{"formula": "tetragonal (P42/nmc) ZrO2:Co with Co at a cation-site fraction of 3.12% and compensating V_O at an O-site fraction of 1.56%", "case": "stress-free, one quasi-random Zr31CoO63 cell", "xc": "r2SCAN+rVV10", "remark": "not checked against measurements", "tr(ε∞)/3": 5.09}
{"formula": "low-density a-InGaZnO4 (ρ = 4.75 g/cm³)", "case": "Zn atom (bonded to 4 O; 3.95 Å from the defect) at an O vacancy (charge 0; the missing O was bonded to 2 In and 1 Ga; nearest metals Ga at 1.6 Å, In at 1.8 Å, In at 2.4 Å, Ga at 3.4 Å and In at 3.6 Å)", "xc": "r²SCAN", "remark": "such values missed their lab check; a learned potential made the glass", "nuclear quadrupole coupling constant C_Q of ⁶⁷Zn [MHz]": -19.3, "quadrupolar asymmetry": 0.54}
{"formula": "amorphous indium zinc oxide with an atomic In:Zn ratio of 5:1", "case": "In atom (bonded to 5 O at 2.06 to 2.43 Å), defect-free, quenched sample 2", "xc": "HSE06 on r2SCAN geometries", "remark": "such values missed their lab check, which had only other elements; a learned potential made the glass; the sign means little, as η is near 1", "¹¹⁵In C_Q [MHz]": -291}
{"formula": "isolated neutral Cl–Cd atom pair", "case": "lowest electronic state found, relative to the separate atoms", "xc": "scalar-relativistic MP2", "remark": "not checked against measurements", "pair potential V(r) at r = 0.8 Å [eV]": 310.1, "pair potential V(r) at r = 0.9 Å [eV]": 189.2, "pair potential V(r) at r = 1 Å [eV]": 119.5, "pair potential V(r) at r = 1.1 Å [eV]": 77.67, "pair potential V(r) at r = 1.2 Å [eV]": 51.17, "pair potential V(r) at r = 1.3 Å [eV]": 33.62}